Computed values

| formula | case | theory | remark | energy above the wurtzite phase [meV per formula unit] |
|---|---|---|---|---|
| planar-constrained hexagonal h-Al0.75Sc0.25N with 8.33% of the cations replaced by Zn and 8.33% by Hf | stress-free, one quasi-random Al28Sc12Hf4Zn4N48 cell | DFT-r2SCAN | not checked against measurements | 86.5 |
| sphalerite-structure AlN:(Li,Hf) with 12.5 at.% Li and 25 at.% Hf relative to all cations | stress-free, one quasi-random Al30Hf12Li6N48 cell | HSE06 on r2SCAN+rVV10 geometries | not checked against measurements | 157.6 |
| layered hexagonal (held flat) AlN with Li on 8.33% of the cation sites and Ti on 16.7% of the cation sites | stress-free, one quasi-random Al36Ti8Li4N48 cell | HSE06 on r2SCAN+rVV10 geometries | not checked against measurements | 75.6 |
| layered hexagonal (held flat) Al0.75Sc0.25N with C on 2.08% of the anion sites and O on 2.08% of the anion sites | stress-free, one quasi-random Al36Sc12CN46O cell | HSE06 on r2SCAN+rVV10 geometries | not checked against measurements | 110.8 |
| Mg/Ge co-doped rocksalt GaN with 12.5% Mg and 12.5% Ge on the cation sites | stress-free, one quasi-random Ga36Mg6Ge6N48 cell | HSE06 on r2SCAN+rVV10 geometries | the same calculation in r2SCAN+rVV10 missed its lab check | 764.7 |
| sphalerite-structure GaN:(Li,Zr) with 12.5 at.% Li and 25 at.% Zr relative to all cations | stress-free, one quasi-random Ga30Zr12Li6N48 cell | r2SCAN+rVV10 | not checked against measurements | 99.1 |
| BeO in the flat-layer P6_3/mmc-type hexagonal structure (planarity imposed), 8.33% of cation sites occupied by Mg | stress-free, one quasi-random Be44Mg4O48 cell | DFT (LDA) | not checked against measurements | 298.8 |
| layered hexagonal (held flat) ZnO with Na on 25% of the cation sites and Al on 25% of the cation sites | stress-free, one quasi-random Zn24Na12Al12O48 cell | DFT-PBEsol | not checked against measurements | 46.3 |
| zinc blende ZnO doped with Ti on 4.17% of cation sites, charge-compensated by cation vacancies on 4.17% of cation sites | stress-free, one quasi-random Zn44Ti2O48 cell | DFT (LDA) | not checked against measurements | 15.0 |
| layered hexagonal (held flat) GaN with Zn on 37.5% of the cation sites and Mo on 12.5% of the cation sites | stress-free, one quasi-random Ga24Zn18Mo6N48 cell | DFT (LDA) | not checked against measurements; a structure has almost no gap, so the k-mesh may be too coarse; an electronic state is unsure | 203.5 |
| sphalerite-structure ZnO:(Li,Al) with 16.7 at.% Li and 16.7 at.% Al relative to all cations | stress-free, one quasi-random Zn32Li8Al8O48 cell | DFT-PBEsol | not checked against measurements | -6.5 |
| sphalerite-structure AlN:(Be,Zr) with 8.33 at.% Be and 8.33 at.% Zr relative to all cations | stress-free, one quasi-random Al40Be4Zr4N48 cell | r2SCAN+rVV10 | not checked against measurements | 45.4 |
| sphalerite-structure AlN:(Ga,Gd) with 12.5 at.% Ga and 12.5 at.% Gd relative to all cations | stress-free, one quasi-random Al36Ga6Gd6N48 cell | DFT (LDA) | not checked against measurements | 39.2 |
| planar-constrained hexagonal h-GaN with 4.17% of the cations replaced by Zn and 4.17% by Sn | stress-free, one quasi-random Ga44Zn2Sn2N48 cell | DFT-PBEsol | not checked against measurements | 441.9 |
| sphalerite-structure AlN:(B,La) with 4.17 at.% B and 4.17 at.% La relative to all cations | stress-free, one quasi-random Al44B2La2N48 cell | DFT-r2SCAN | not checked against measurements | 52.0 |
| ZnO, layered hexagonal, buckling suppressed by constraint, Ce dopant on 2.08% and compensating V_cation on 2.08% of cation sites | stress-free, one quasi-random Zn46CeO48 cell | DFT (LDA) | not checked against measurements | 125.4 |
| planar-constrained hexagonal h-ZnO with 8.33% of the cations replaced by Na and 8.33% by Y | stress-free, one quasi-random Zn40Na4Y4O48 cell | HSE06 on r2SCAN+rVV10 geometries | not checked against measurements | 81.0 |